Computed values

transition-state theory on HSE06-D3(BJ)//r2SCAN+rVV10 predicts that HfI4 adsorbed on a full inhibitor layer of acetic acid (bound by AcOH + OH* → C2H3O2* + H2O; 3.4 per nm²) on a-SiO₂ with a surface OH coverage of 4.1 per nm² (supercell area 1.45 nm², p_gas = 10 Pa) (remark: not checked against measurements; one patch of a glass that a learned potential made; the slab has a lower form; with estimated vibrations) has a log10 of the equilibrium fractional coverage by the intact molecule, ignoring reactions (250 °C) of 0.0.